{"formula": "Al(Me-amd)(CH3)2 adsorbed on Ru(10-15)", "case": "Me-amd: N,N'-dimethylacetamidinate", "xc": "rev-vdW-DF2", "remark": "this method missed its lab check; some starts fell apart, so it may be short-lived", "E_ads (negative if bound) [eV]": -3.06, "formation energy ΔEf with respect to solid aluminum and gaseous CH4, NH3 and H2 [eV]": 1.53}
{"formula": "gas-phase reaction Ir(thd)(CO)2 → Ir(thd)(CO) + CO", "case": "thd: 2,2,6,6-tetramethyl-3,5-heptanedionato", "xc": "r2SCAN-D4//PBE0-D3(BJ)", "remark": "not checked against measurements", "DH_298 (bond dissociation enthalpy) [kJ mol⁻¹]": 311.2}
{"formula": "InGaZnO4 in the amorphous state", "case": "O atom (bonded to 2 In and 1 Ga; 2.80 Å from the defect) at an O vacancy holding one H (charge -1; as H on metal; the missing O was bonded to 2 Ga and 1 Zn; nearest metals In at 2.0 Å, In at 2.1 Å, In at 2.4 Å, Ga at 2.8 Å and Ga at 3.5 Å)", "xc": "r2SCAN meta-GGA", "remark": "not checked against measurements; a learned potential made the glass; it may ionize in a larger cell; metals trap two of the electrons, and in HSE06 such forms are almost never as stable as charge +1; without the cell's charged background, about 0.2 eV higher per unit of positive charge; with the core hole its sign may differ", "initial-state O 1s core-level shift (CLS) from the mean O binding energy in the defect-free film [eV]": -0.32, "ΔEB(O 1s, initial state) with respect to the same site in the defect-free cell [eV]": -0.25}
{"formula": "vacuum-separated HfO2 (101) slab containing 6 cation planes and constructed from the tetragonal structure (space group P42/nmc)", "case": "hkl for a 3.6 × 3.6 × 5.2 Å cell, bare, 1 × (Hf → Be) and 1 V_O per 45 Å² cell, dopants mid-slab", "xc": "r2SCAN on r2SCAN+rVV10 geometries", "remark": "not checked against measurements; the doped film is only metastable", "solution energy (taking up wurtzite BeO and giving off monoclinic HfO2) [eV per Be]": 2.957, "absolute change in vacuum-level offset upon doping [eV]": 0.38}
{"formula": "wurtzite AlN", "sg": "P63mc", "case": "C on N's site, charge +2, spin 1/2, about Cs symmetry, nucleus: Al with 4 N at 1.86 to 2.01 Å, 3.02 Å from the atom with the most spin, mean of 2 alike", "xc": "PBEsol on HSE06 geometries", "remark": "this charge is never the stable one; the ground state is unsure", "²⁷Al nuclear quadrupole coupling constant (NQCC) [MHz]": 10.3, "spin density integrated over the atom's Voronoi cell [electrons]": 0.015}
{"formula": "single Ru adatom on the Cu(100) surface alloy with 25 at.% Co in the outermost layer", "xc": "transition-state theory on PBEsol", "remark": "not checked against measurements; a lower route may have been missed; the added element's arrangement is assumed; the prefactor is assumed, and may be tenfold off", "site-exchange rate per path with a top-layer atom, 25 °C [s⁻¹]": 220, "site-exchange rate per path with a top-layer atom, 100 °C [s⁻¹]": 25000, "site-exchange rate per path with a top-layer atom, 250 °C [s⁻¹]": 5.8e+06, "site-exchange rate per path with a top-layer atom, 400 °C [s⁻¹]": 1.2e+08}
{"formula": "reaction Cu(hfac)2(g) + 2 [AlCl3]2(g) + 4 H2(g) → CuAl2(s) + 2 Al(hfac)Cl2(g) + 8 HCl(g)", "case": "hfac: hexafluoroacetylacetonate", "xc": "RPBE//rev-vdW-DF2", "remark": "this method missed its lab check, putting depositions too far uphill", "electronic energy of reaction [eV]": 4.68, "reaction Gibbs energy at 200 °C with all gaseous species at partial pressures of 1 bar [eV]": 2.46, "reaction Gibbs energy at 300 °C with all gaseous species at partial pressures of 1 bar [eV]": 2.00, "reaction Gibbs energy at 400 °C with all gaseous species at partial pressures of 1 bar [eV]": 1.55}
{"formula": "aqueous conversion of [WO(C3H4O3)(OH)2(H2O)] (distorted octahedral, singlet, ligand bound by 1 alcohol O and 1 carboxyl O) to [WO(C3H4O3)(OH)2] (square pyramidal, singlet, ligand bound by 1 alcohol O and 1 carboxyl O)", "case": "balanced by liquid water; ligand, in any protonation state: L-lactate", "xc": "ωB97M-V/SMD//B3LYP-D4 with no outer waters", "remark": "not checked against measurements", "change in standard Gibbs free energy at 25 °C [kJ mol⁻¹]": 13.9}
{"formula": "gas-phase reaction [SnF4]2 → 2 SnF4", "xc": "a collision-limit estimate on ωB97M(2)//PBE0-D3(BJ)", "remark": "not checked against measurements", "log10 of the upper limit to the high-pressure-limit rate constant (s⁻¹) at 200 °C": 9.7, "log10 of the upper limit to the high-pressure-limit rate constant (s⁻¹) at 300 °C": 11.1, "log10 of the upper limit to the high-pressure-limit rate constant (s⁻¹) at 400 °C": 12.1}
{"formula": "wurtzite gallium(III) nitride", "case": "Cl diffusing interstitially, path: the lowest for long-range travel, charge +1", "xc": "r2SCAN meta-GGA", "remark": "a rival form or path lies close; it may have changed its form; not checked against measurements", "diffusion barrier at +2% equibiaxial strain in the (001) plane [eV]": 0.944, "migration energy at +1% strain under uniaxial stress along [100], most favorable orientation [eV]": 0.992}
{"formula": "wurtzite GaN with Ca on 12.5% of the cation sites and Si on 12.5% of the cation sites", "case": "stress-free, one quasi-random Ga36Ca6Si6N48 cell, single domain", "xc": "r2SCAN+rVV10", "remark": "this method missed its lab check", "piezoelectric strain coefficient d33 [pm/V]": 3.9, "piezoelectric strain coefficient d31 [pm/V]": -1.8, "piezoelectric strain coefficient d15 [pm/V]": -4.2, "d33,f of a substrate-clamped film along the c axis [pm/V]": 2.70}
{"formula": "gaseous WF5(OtBu)⁻", "case": "doublet, anion of: (tert-butoxo)pentafluorotungsten", "xc": "ωB97X-D3(BJ)", "maximum bond angle θ(F-W-O) [°]": 175}
{"formula": "Al(CH3)-covered Mo(111)", "case": "slab cell with a surface area of 1.2 nm²", "xc": "optB88-vdW//rev-vdW-DF2", "remark": "not checked against measurements; at best metastable in rev-vdW-DF2", "mean energy of formation per adsorbate from Al(s), CH4(g) and H2(g) at 11.6 per nm² [eV]": -0.48, "mean energy of formation per adsorbate from Al(s), CH4(g) and H2(g) at 12.5 per nm² [eV]": -0.34}
{"formula": "the reaction CH3F* → CH3* + F* on Si-terminated C54-TiSi2(111)", "xc": "harmonic transition-state theory on r2SCAN+rVV10//rev-vdW-DF2", "remark": "the same calculation in rev-vdW-DF2 missed its lab check on barriers", "200 °C forward rate constant, log10(k/s⁻¹)": 3.4, "300 °C forward rate constant, log10(k/s⁻¹)": 5.0, "400 °C forward rate constant, log10(k/s⁻¹)": 6.1, "log10(k_rev/s⁻¹) at 300 °C, per site at unit coverages": -10.3, "log10 of the reactive sticking coefficient at 300 °C": -7.4}
{"formula": "gaseous TaFCl", "case": "name: chlorofluorotantalum", "xc": "binary-encounter-Bethe (BEB) theory on Hartree-Fock orbitals with an ωB97M-V threshold", "remark": "not checked against measurements; Hartree-Fock's electronic state may differ from DFT's; a ground state's spin is unsure", "electron-impact total ionization cross section (TICS) at 70 eV [Å²]": 8.82, "electron-impact total ionization cross section (TICS) at 100 eV [Å²]": 8.59, "electron-impact total ionization cross section (TICS) at 200 eV [Å²]": 6.91, "electron-impact total ionization cross section (TICS) at 500 eV [Å²]": 4.13, "electron-impact total ionization cross section (TICS) at 1000 eV [Å²]": 2.53}
{"formula": "monoclinic ZrO2", "sg": "P21/c", "case": "Li on Zr's site, net spin 1 μB at charge -2 and 0 μB at charge -3", "xc": "r2SCAN meta-GGA", "remark": "one charge is never the lowest (negative U); from an extrapolated curve; such barriers missed their lab check, and real ones can be far lower", "ΔEb for e⁻ capture (Marcus), initial charge state -2 [eV]": 1.55}
{"formula": "Cl at the coincidence interface of Ru(0001) with Al-terminated α-Al2O3(0001)", "case": "areal solute density 1/0.76 nm⁻², commensurate 3:1 surface cells, θ = 30°, ε(Al2O3) = -1.6%, -1.6%", "xc": "r2SCAN meta-GGA", "remark": "this method missed its lab check; an idealized interface, with no sites tried inside the Al2O3; the cell's two interfaces act on each other across the thin layer; a lower structure may exist", "ΔW_sep per solute atom (Rice-Wang), solute on the Al2O3 fracture surface, negative for embrittlement [eV]": -2.62, "W_sep(segregated) − W_sep(clean) per unit area, solute on the Al2O3 fracture surface [J/m^2]": -0.55}
{"formula": "ZrO2 + 3.12 at.% Ba (cation basis), orthorhombic Pbca, antipolar, with 1.56% of O sites empty to balance the dopant charge", "case": "polar-phase (001) in-plane lattice, ε∥ = +2%, this phase in its lowest-energy epitaxial orientation, single quasirandom Zr31BaO63 supercell", "xc": "r2SCAN+rVV10", "volume/cation [Å3]": 34.61, "average biaxial film stress σf (compressive negative) [GPa]": 5.7}
{"formula": "hydroxylated (101) face of α-cristobalite SiO2 with 4.9 OH nm⁻² present as single silanols", "case": "band of the O-C stretch of CH3 bonded to O (mixed with the Hf-O stretch of O bonded to C and Hf; the highest in wavenumber of 3 such; one mode per cell) at the reacting site after the step O-H* + Hf(OMe)4 → O-Hf(OMe)3* + MeOH, 1.6 nm² per periodic cell", "xc": "r2SCAN+rVV10", "remark": "such values missed their lab check in r2SCAN+rVV10; the product may have lower forms", "vibrational frequency in the harmonic approximation [cm-1]": 1213, "ω_harm (D in place of H) [cm-1]": 1210}
{"formula": "O on S's site in free-standing monolayer 1T-PtS2", "xc": "r2SCAN+rVV10", "preferred charge state when the Fermi level lies at the middle of the band gap [e]": 0.00}
{"formula": "gaseous InMe(NMe3)", "case": "name: methyl(trimethylamine)indium", "xc": "ωB97X-D3(BJ)", "distance from central In to ligand C [Å]": 2.242, "internuclear separation R(In–N) [Å]": 2.630, "bond angle ∠(C–In–N) [°]": 87}
{"formula": "the gas-phase dissociative ionization e⁻ + GeCl2(thf) → GeCl(thf) + Cl⁺ + 2 e⁻", "case": "thf: tetrahydrofuran", "xc": "B2GP-PLYP-D3(BJ)//ωB97X-D3(BJ)", "remark": "not checked against measurements", "thermodynamic threshold energy at 0 K [eV]": 17.01}
{"formula": "3C-carborundum", "case": "carbon–silicon divacancy (V_C–V_Si), 3C polytype, charge 0, spin 1, about C3v symmetry, nucleus: Si with 4 C at 1.88 to 1.89 Å, 4.67 Å from the atom with the most spin, mean of 6 alike", "xc": "r2SCAN on HSE06 geometries", "remark": "the isotropic part lacks core polarization", "²⁹Si a_iso [MHz]": -2.18, "anisotropic ²⁹Si hyperfine constant b (A∥ = a + 2b) [MHz]": -0.48}
{"formula": "O vacancy with added NH near the interface of amorphous Al2O3 on amorphous InGa3Zn2O8", "case": "0.3 Å deep in a-InGa3Zn2O8, measured from interface 1", "xc": "HSE06 hybrid DFT", "remark": "one site in one model; the passivant doesn't stay bonded at the defect; this method missed its lab check", "14N isotropic hyperfine interaction at the main spin-bearing atom, charge state +1 [MHz]": 28.5}